{"formula": "ScGeSe", "sg": "P4/nmm, No. 129", "xc": "r²SCAN", "unit-cell parameter a [Å]": 3.694, "unit cell dimension c [Å]": 8.626}
{"formula": "(100)-oriented YMoO3 surface", "sg": "Pnma, No. 62", "case": "thickness t = 5.9 Å", "xc": "PBEsol+DMFT", "remark": "not the ground state; doubtful: the cell's symmetry or starting geometry may have kept it from a lower structure", "highest long-lived on-site d-electron moment in the paramagnetic (PM) phase [μB]": 0.978, "largest equal-time local magnetic moment of any d shell [μB]": 1.799}
{"formula": "Sr3SSe2", "sg": "P-3m1", "case": "(11-20) surface, 6.5 Å film", "xc": "HSE", "calculated minimum direct energy gap [eV]": 1.991}
{"formula": "Nb3TeI7", "sg": "P3m1, No. 156", "xc": "HSE12s", "calculated band gap Eg [eV]": 1.16}
{"formula": "ZrFe6Ge6", "sg": "P6/mmm", "case": "neutral Ge vacancy (site 2 of 3), 39-atom cell", "xc": "GGA-PBEsol", "remark": "not the ground state", "mean density of states in a window of roughly ±0.4 eV centred on EF [states/eV per atom]": 0.927, "spin polarization around the Fermi energy [%]": -32.53, "total magnetic moment per cell [μB]": 26.23, "maximum local spin moment [μB]": 1.610}
{"formula": "(10-10)-oriented hexagonal U3O8 surface", "case": "thickness t = 11.7 Å", "xc": "GGA-PBEsol", "surface energy σ [J/m^2]": 0.80}
{"formula": "Rb2AgAsS4", "sg": "P-1, No. 2", "case": "substitutional phosphorus impurity at the sulfur site (site 3 of 4), 1/16 substitution", "xc": "r²SCAN", "total magnetic moment per cell [μB]": 1, "maximum local spin moment [μB]": 0.322}
{"formula": "Al2In2PAsSb2", "sg": "Amm2, No. 38", "xc": "r²SCAN", "bulk modulus B [GPa]": 59}